Computed values

Within DFT-r2SCAN, PdAgZn₂ [P4/mmm, no. 123] is found to have a Pd-4d N(E_F) per eV per Pd atom of 0.22, an Ag-4d N(E_F) per eV per Ag atom of 0.041 and a Zn-3d N(E_F) per eV per Zn atom of 0.006.